First-principles data

Crystal	Space group	Case	Method	Mean ε_trans [%]
Ruddlesden-Popper SnBa₂O₄	-	+2% [110] uniaxial strain	DFT-HSE06	-0.435
Ti-Mo-Al compound Ti₃MoAl₂	P-3m1	-1.5% [0001] uniaxial strain	DFT-r2SCAN	0.295
TiHf₄Se₅Te₅	P3m1	+1.5% [1-100] uniaxial strain	r2SCAN+rVV10	-0.282
CdI2-type ZrTe₂	-	-1.6% [1-100] uniaxial strain	r2SCAN+D3(BJ)	0.325
barium tantalum oxide (Ba₄Ta₂O₉)	P6₃/m	+2.4% [1-100] uniaxial strain	DFT-r2SCAN	-0.872
ordered Mg₀.₅Zn₀.₅O	P3m1	+1.5% [11-20] uniaxial strain	DFT-r2SCAN	-0.571
GaCrB₂O₆	R-3	+2.25% [0001] uniaxial strain	DFT-PBEsol	-0.448
ZrIr2Au	P4/mmm	+1% uniaxial strain along [001]	DFT-r2SCAN	-0.339
TaRu8	I4/mmm	+1% uniaxial strain along [001]	DFT-r2SCAN	-0.329
YMn2SnSi	I4mm	+2% uniaxial strain along [110]	DFT-PBEsol	-0.471
Pd-Cu-Sn compound PdCuSn₄	P4/mmm	+0.75% [001] uniaxial strain	DFT-r2SCAN	-0.268
Sr-Ag-Au-Ga compound SrAg₂AuGa₄	I4/mmm	+3.6% [001] uniaxial strain	DFT-r2SCAN	-1.533